Simulation summary

WGa3 (Immm) was studied in r2SCAN, where its cell volume per atom equals 15.1 Å³ per atom.

Within r2SCAN, Ca$_{3}$Zn$_{2}$Ge$_{3}$ (Cmcm) is found to have a ΔE$_{f}$ of -0.61 eV per atom.

Within r2SCAN+U, Ca4Fe14O25 (R32) is found to have a shear modulus G of 66 GPa and a Young's modulus of 175 GPa.

Within r2SCAN, Ca$_{2}$Nb$_{3}$Ge$_{4}$ (Pnma) is found to have a cell volume per atom of 19.2 Å³ per atom.

Within r2SCAN, Zn$_{20}$Ge$_{2}$Si$_{18}$AsN$_{39}$ (P1) is found to have a bulk elastic modulus of 204 GPa.

Within r2SCAN, W$_{3}$Sb$_{2}$O$_{12}$ (P$\bar{3}$m1) is found to have a cell volume per atom of 17.8 Å³ per atom.

TiV$_{5}$W$_{3}$Ag(001) surface (Pmma) was studied in RPBE, where its E$_{ads}$(O) from RPBE equals 0.37 eV.

Al at the Zn position (Al$_{\mathrm{Zn}}$) in ZnBeS$_{2}$ (Pna2$_{1}$) was studied in r2SCAN, against HSE06's band edges, where its position of the defect's donor level below E$_{CBM}$ equals 0.87 eV, its acceptor ionization energy equals 3.80 eV and its depth of the defect's deepest level from the nearer band edge equals 0.87 eV.

Within r2SCAN, Cd$_{2}$AlTaO$_{6}$ (R3) is found to have a ΔE$_{f}$ of -2.43 eV per atom.

Within HSE06, NaV$_{2}$O$_{4}$F (Pmmn) is found to have a cell volume per atom of 13.0 Å³ per atom.

Ca3Pb3Bi6Te16 (R-3m) was studied in r2SCAN, where its shear modulus G equals 6 GPa and its Young's modulus equals 17 GPa.

AuGe$_{16}$F$_{31}$ (Pm) was studied in r2SCAN+rVV10, where its cell volume per atom equals 15.7 Å³ per atom.